DFT results

HfTiCoRh [F-43m] / r²SCAN (remark: metallic, and in good metals electrons carry most of the heat) / ratio of bulk to shear moduli (K/G): 2.56 / vl: 5.03 km/s / transverse sound velocity: 2.55 km/s / mean sound velocity vm: 2.86 km/s / θ_Debye: 341 K / lower limit of lattice thermal conductivity: 0.91 W/m·K
AlF3 [Cmcm] / r²SCAN / ratio of bulk to shear moduli (K/G): 0.75 / vl: 7.00 km/s / transverse sound velocity: 4.85 km/s / mean sound velocity vm: 5.28 km/s / θ_Debye: 683 K / lower limit of lattice thermal conductivity: 1.8 W/m·K
Y4NiIr3 [Pmmm] / r²SCAN (remark: metallic, and in good metals electrons carry most of the heat) / ratio of bulk to shear moduli (K/G): 2.74 / vl: 4.23 km/s / transverse sound velocity: 2.09 km/s / mean sound velocity vm: 2.35 km/s / θ_Debye: 259 K / lower limit of lattice thermal conductivity: 0.64 W/m·K
C10H9AgF3N3O3S [P-1] / r2SCAN+rVV10 / ratio of bulk to shear moduli (K/G): 3.09 / vl: 3.30 km/s / transverse sound velocity: 1.57 km/s / mean sound velocity vm: 1.76 km/s / θ_Debye: 237 K / lower limit of lattice thermal conductivity: 0.73 W/m·K
BaPtN [P4_2/mmc] / r²SCAN (remark: metallic, and in good metals electrons carry most of the heat) / ratio of bulk to shear moduli (K/G): 2.33 / vl: 4.17 km/s / transverse sound velocity: 2.18 km/s / mean sound velocity vm: 2.44 km/s / θ_Debye: 263 K / lower limit of lattice thermal conductivity: 0.62 W/m·K
FeCoGa [P-3m1] / r²SCAN (remark: metallic, and in good metals electrons carry most of the heat) / ratio of bulk to shear moduli (K/G): 3.24 / vl: 5.08 km/s / transverse sound velocity: 2.38 km/s / mean sound velocity vm: 2.68 km/s / θ_Debye: 348 K / lower limit of lattice thermal conductivity: 1.0 W/m·K
TiGeSe3 [Pnma] / r2SCAN+rVV10 / ratio of bulk to shear moduli (K/G): 1.64 / vl: 3.15 km/s / transverse sound velocity: 1.83 km/s / mean sound velocity vm: 2.03 km/s / θ_Debye: 210 K / lower limit of lattice thermal conductivity: 0.46 W/m·K
hafnium diselenide [R-3m] / r2SCAN+rVV10 / ratio of bulk to shear moduli (K/G): 1.83 / vl: 2.85 km/s / transverse sound velocity: 1.60 km/s / mean sound velocity vm: 1.78 km/s / θ_Debye: 179 K / lower limit of lattice thermal conductivity: 0.38 W/m·K
KC6O3NH2Cl2 [P-1] / r2SCAN+rVV10 / ratio of bulk to shear moduli (K/G): 2.34 / vl: 3.12 km/s / transverse sound velocity: 1.63 km/s / mean sound velocity vm: 1.82 km/s / θ_Debye: 227 K / lower limit of lattice thermal conductivity: 0.62 W/m·K
La2CuAu4Al3 [P-4m2] / r²SCAN (remark: metallic, and in good metals electrons carry most of the heat) / ratio of bulk to shear moduli (K/G): 3.95 / vl: 3.74 km/s / transverse sound velocity: 1.63 km/s / mean sound velocity vm: 1.84 km/s / θ_Debye: 199 K / lower limit of lattice thermal conductivity: 0.52 W/m·K
La2CoSnO6 [C2/m] / r2SCAN+U / ratio of bulk to shear moduli (K/G): 2.68 / vl: 5.68 km/s / transverse sound velocity: 2.84 km/s / mean sound velocity vm: 3.18 km/s / θ_Debye: 402 K / lower limit of lattice thermal conductivity: 1.1 W/m·K
KDy(SO4)2·H2O [P2_1/c] / r²SCAN / ratio of bulk to shear moduli (K/G): 1.96 / vl: 4.37 km/s / transverse sound velocity: 2.41 km/s / mean sound velocity vm: 2.68 km/s / θ_Debye: 345 K / lower limit of lattice thermal conductivity: 0.95 W/m·K
MgPd3Au2 [Cmmm] / r²SCAN (remark: metallic, and in good metals electrons carry most of the heat) / ratio of bulk to shear moduli (K/G): 3.23 / vl: 4.04 km/s / transverse sound velocity: 1.89 km/s / mean sound velocity vm: 2.13 km/s / θ_Debye: 252 K / lower limit of lattice thermal conductivity: 0.69 W/m·K
Ag2P7 [C2/m] / r²SCAN / ratio of bulk to shear moduli (K/G): 1.67 / vl: 5.25 km/s / transverse sound velocity: 3.03 km/s / mean sound velocity vm: 3.36 km/s / θ_Debye: 366 K / lower limit of lattice thermal conductivity: 0.84 W/m·K
SrRh2Ga [R-3m] / r²SCAN (remark: metallic, and in good metals electrons carry most of the heat) / ratio of bulk to shear moduli (K/G): 2.61 / vl: 4.52 km/s / transverse sound velocity: 2.28 km/s / mean sound velocity vm: 2.55 km/s / θ_Debye: 288 K / lower limit of lattice thermal conductivity: 0.73 W/m·K
Hf2AuAl3 [R-3m] / r²SCAN (remark: metallic, and in good metals electrons carry most of the heat) / ratio of bulk to shear moduli (K/G): 1.49 / vl: 5.13 km/s / transverse sound velocity: 3.05 km/s / mean sound velocity vm: 3.38 km/s / θ_Debye: 389 K / lower limit of lattice thermal conductivity: 0.94 W/m·K